First-principles data

Compound & Symmetry & Theory & Remark & ΔEf [eV/atom] \\
\hline
Ba2ZrPtO6 & Fm-3m, cubic & PBEsol & - & -2.57 \\
La2Pt2SbAs & C2/m, monoclinic & PBEsol & - & -1.23 \\
Au2ZnSnSeTe3 & Cm, monoclinic & SCAN & doubtful: it includes the strain energy of another functional's geometry & -0.19 \\
In2AlGaTe4 & P1, triclinic & PBEsol & - & -0.28 \\
SrCuIn2Ge & I4mm, tetragonal & SevenNet-l3i5 (machine-learned potential) & - & -0.33 \\
CaScSe2 & P4/mmm & r2SCAN & - & -1.99 \\
InGa3As2Sb2 & Amm2 & r2SCAN & - & -0.28 \\
TaV3CN3 & P4mm & PBEsol & - & -0.98 \\
NbPtSi & P4/nmm, tetragonal & MACE-MPA-0 (machine-learned potential) & - & -0.69 \\
Ba2NbSnO6 & Fm-3m, cubic & r2SCAN & - & -2.71 \\
IrCuZnSn & I-4m2, tetragonal & optPBE-vdW & - & -0.05 \\
ordered Al0.25Ga0.75P & P3m1, trigonal & PET-OMat-S (machine-learned potential) & - & -0.47 \\
P2Se3 (diphosphorus triselenide) & P-3m1, trigonal & RPA@r2SCAN & - & 0.13 \\
Mo8Pd & I4/mmm, tetragonal & HSE06 & - & 0.14 \\
Zr3N & R-3c, rhombohedral & rSCAN & - & -1.06 \\
ordered Mo1.5W0.5O3 & R3, rhombohedral & HSE06 & - & -1.63 \\
ordered W0.25Mo0.75Te2 & Imm2, orthorhombic & rVV10 & - & -0.13 \\
Mg3InGaO6 & R3m & MACE-MPA-0 (machine-learned potential) & - & -2.38 \\
L1₁-ordered PtCu & - & RPA@r2SCAN & - & -0.19 \\
Ga2Al3As4Sb & R3m & PET-OMat-S (machine-learned potential) & - & -0.33 \\
BePb4SSe4 & R3m, rhombohedral & r2SCAN & - & -0.50 \\
Sc6Si2GeSe3 & C2/m, monoclinic & PET-OMat-S (machine-learned potential) & - & -1.19 \\
ZrNb2Te6 & P-31m, trigonal & rVV10 & - & -0.50 \\
Mg2LiInS4 & I-42m, tetragonal & r2SCAN & - & -1.41 \\